WC gives AgNaSe (P4/nmm) a ΔEf of -0.64 eV/atom.
MACE-MPA-0 (machine-learned potential) gives ordered NaTa0.5Nb0.5O3 (P4mm) a ΔEf of -2.68 eV/atom.
MACE-MPA-0 (machine-learned potential) predicts that Co3Ir2Si10 (C2/m) has a ΔEf of -0.48 eV/atom.
PET-MAD-S 1.6 (machine-learned potential) gives ClCuINa (P4/mmm) a ΔEf of -1.02 eV/atom.
SevenNet-0 (machine-learned potential) gives ordered SrHf0.5Zr0.5O3 (P4/mmm) a ΔEf of -3.31 eV/atom.
DFT (PBEsol) predicts that ordered Hg0.5Zn0.5S (P3m1) has a ΔEf of -0.45 eV/atom.
r2SCAN+D3(BJ)-ATM gives ordered In0.25Ga0.75Te0.5Se0.5 (P3m1) a ΔEf of -0.49 eV/atom.
PBE+U predicts that O9Ru2Sr3V (P63/mmc) has a ΔEf of -2.45 eV/atom.
DFT (PBE) gives BaO9Sr2Zr3 (P-3m1) (remark: doubtful: it includes the strain energy of another functional's geometry) a ΔEf of -3.27 eV/atom.
DFT (PBE) gives Al3PSb2 (I-4m2) a ΔEf of -0.25 eV/atom.
r2SCAN meta-GGA predicts that 3R-NbS2 (R3m) (remark: doubtful: it includes the strain energy of another functional's geometry) has a ΔEf of -1.21 eV/atom. In the lab, NbS2 (phase not stated) shows a formation enthalpy of -356 kJ/mol (298.15 K).
DFT (PBE) gives CrMnSe2 (P4/mmm) a ΔEf of -0.32 eV/atom.
PET-OMat-S (machine-learned potential) predicts that MnSiV2 (Fm-3m) has a ΔEf of -0.25 eV/atom.
LAK gives AuIn4NiSn4 (C2) (remark: doubtful: it includes the strain energy of another functional's geometry) a ΔEf of 0.06 eV/atom.
PET-MAD-S 1.6 (machine-learned potential) predicts that Al4ISe2S (Cm) has a ΔEf of -0.39 eV/atom.
PBE+D3(BJ) gives C6GeSi5 (P31m) a ΔEf of -0.20 eV/atom.
SevenNet-0 (machine-learned potential) predicts that ordered Sn0.25Si0.75O2 (Imm2) has a ΔEf of -2.29 eV/atom.
PBE+U predicts that Ga12Gd4Ni (Im-3m) has a ΔEf of -0.55 eV/atom.
PET-OMAD-S+D3(BJ) (machine-learned potential) predicts that MgSe4SnZn (Aem2) has a ΔEf of -0.61 eV/atom.
PET-OMat-S (machine-learned potential) predicts that TaCrN2 (Pmm2) has a ΔEf of -0.82 eV/atom.
PET-OMat-S (machine-learned potential) gives Al4Ni3Pd (P4/mmm) a ΔEf of -0.70 eV/atom.
PET-OMat-S (machine-learned potential) gives Br3RbZr (P63/mmc) a ΔEf of -1.51 eV/atom.
DFT-LDA gives In2AlAsSb2 (P3m1) a ΔEf of -0.13 eV/atom.
DFT (PBEsol) predicts that AlSb2Tl (P-4m2) has a ΔEf of 0.05 eV/atom.
r2SCAN+D3(BJ)-ATM gives HfSn3O8 (C222) (remark: doubtful: it includes the strain energy of another functional's geometry) a ΔEf of -2.30 eV/atom.
MACE-MPA-0 (machine-learned potential) gives ordered Sn0.6Ge0.3Si0.1 (R3m) a ΔEf of 0.09 eV/atom.
DFT (PBEsol) gives C2SiZr (P63mc) a ΔEf of 0.02 eV/atom.
DFT (PBEsol) gives Br3HgRb (Pm-3m) a ΔEf of -1.09 eV/atom.
MACE-MPA-0 (machine-learned potential) gives S2Se2VW (P-6m2) (remark: doubtful: it includes the strain energy of another functional's geometry) a ΔEf of -0.72 eV/atom.
r2SCAN meta-GGA predicts that Hg6SSeTe4 (C222) (remark: doubtful) has a ΔEf of -0.19 eV/atom.
r2SCAN+rVV10 predicts that Sr2LaNbO6 (P4/mmm) (remark: doubtful: it includes the strain energy of another functional's geometry) has a ΔEf of -3.02 eV/atom.
PBE+D3(BJ) predicts that ordered IrSe1.5Te0.5 (P3m1) has a ΔEf of 0.05 eV/atom.